First-principles data

Formula & Space group & Case & Method & Remark & Result \\
\hline
Ti3Co3Ge2Si & P3 & Ga substituting for Ge (next to 6 Co and 3 Ti), 1 in 6 & PBEsol & - & density of states within about 0.4 eV of the Fermi level 0.746 states/eV per atom \\
fcc yttrium & - & - & LDA & - & density of states within about 0.4 eV of the Fermi level 1.711 states/eV per atom \\
MnB₂ (manganese diboride) & P6/mmm & neutral V(B), 24 atoms per supercell & PBEsol & - & density of states within about 0.4 eV of the Fermi level 0.342 states/eV per atom; net spin moment of the cell 0.000 μB; largest spin moment on one atom 2.064 μB \\
YNiAl & P6̄2m & neutral Ni(Al), 27 atoms per supercell & LDA & - & density of states within about 0.4 eV of the Fermi level 0.733 states/eV per atom \\
CoNi₃SiGe₃ & Pm & neutral Si(Ni) (next to 2 Co, 4 Ge, 2 Ni and 2 Si), 32 atoms per supercell & r2SCAN+rVV10 & - & density of states within about 0.4 eV of the Fermi level 0.348 states/eV per atom \\
LiTi₃S₆ & P3̄m1 & Sn(Ti) (site 2 of 2), 1 out of 9 & vdW-DF-C09 & doubtful & density of states within about 0.4 eV of the Fermi level 0.344 states/eV per atom \\
orthorhombic YBa₂Cu₃O₇ & - & Cl(O) (site 2 of 4), 7.14% Cl-doped & PBE & doubtful & density of states within about 0.4 eV of the Fermi level 0.299 states/eV per atom \\
Si₂GeC & P4̄m2 & - & GFN1-xTB (tight binding) & - & density of states within about 0.4 eV of the Fermi level 0.113 states/eV per atom; shear modulus (Hill average) 65.95 GPa; Young's modulus (Hill average) 168.3 GPa; Poisson's ratio (Hill average) 0.276; longitudinal speed of sound in a polycrystal 7.713 km/s; transverse speed of sound in a polycrystal 4.289 km/s \\